Simulation summary

We ran PET-MAD-S 1.6 (machine-learned potential) on monoclinic Nb-Ta-Ga compound NbTaGa6 (C2/m, no. 12) and found that its cell volume per atom is 15.6 Å3/atom.
When GeSnSSe (R3m) (+1% biaxial strain in the (0001) plane) is calculated with DFT (PBEsol), the lattice parameter along the a axis is 4.016 Å, the lattice parameter c is 19.67 Å, the D_calc is 5.484 g/cc, the mean nearest-neighbour distance is 2.742 Å, the shortest Ge nearest-neighbour distance is 2.720 Å and the longest Ge–neighbour distance in the first coordination sphere is 2.836 Å.
We ran GW (G0W0 from PBE) on trigonal cadmium zinc sulfide Cd2ZnS3 (P3m1, no. 156) and found that its theoretical min. direct gap is 2.134 eV.
When Cu6SnSb (Pmm2) is calculated with PET-OMAD-S (machine-learned potential), the cell volume per atom is 14.0 Å3/atom.